crystal  symmetry  case  functional  remark  result
CaIn8LaY2  R3m, #160  -  DFT (PBEsol)  -  atomic volume 25 Å^3/atom
Ba3In2O5Se  P4/mmm, #123  neutral Cu_i center, supercell size: 33 atoms  vdW-DF3-opt2  -  theoretical largest spacing between adjacent energy levels near the Fermi level 0.593 eV; theoretical E_LUMO − E_HOMO 0.000 eV
(11-20)-oriented Ag4CuIn surface  P3m1, #156  7.3 Å thick film  r2SCAN meta-GGA  -  surface energy γ 0.7 J m⁻²
(0 0 1)-oriented Ag2Au8Cr surface  P-1, #2  15.1 Å thick film  r2SCAN meta-GGA  not the ground state  density of states N(E) averaged over approximately EF ± 0.2 eV 0.304 states/eV per atom; spin polarization near the Fermi level 14.02 %; largest local magnetic moment (spin contribution) 3.913 Bohr magnetons
La3N6W2  I4/mmm, #139  neutral v_La center (9-fold site), 33-atom cell, μi = μi(pure element)  r2SCAN+SOC  doubtful: it includes the strain energy of another functional's geometry  energy of formation 3.7 eV
BaCoO8Se2  C2/m, #12  -  PBEsol+DMFT  -  largest persistent d-electron local moment in the paramagnet 2.854 Bohr magnetons; largest instantaneous d-shell magnetic moment 2.884 Bohr magnetons
Al3Co4Fe  P4/mmm, #123  -  DFT (PBEsol)  -  magnetic moment 0.6 μ_B/atom
Li2S2SeSn  Cmc21, #36  -  HSE06 hybrid DFT  -  atomic volume 23 Å^3/atom
F4NaV  P21/c, #14  -  PBEsol+DMFT  -  largest persistent d-electron local moment in the paramagnet 1.965 Bohr magnetons; largest instantaneous d-shell magnetic moment 2.083 Bohr magnetons
CaCoSi  P4/nmm, #129  Au_Co center, 1 out of 8  HSE06 hybrid DFT  -  density of states N(E) averaged over approximately EF ± 0.4 eV 0.318 states/eV per atom
GdO4Ta  P2/c, #13  -  DFT (PBEsol)  -  minimum distance between any two atoms 1.871 Å
Mo2S5Se3Sn2  Cm, #8  P_S center (next to 3 Sn), 1 out of 15  rVV10  doubtful  net spin magnetization integrated over the cell 0.160 Bohr magnetons; largest local magnetic moment (spin contribution) 0.038 Bohr magnetons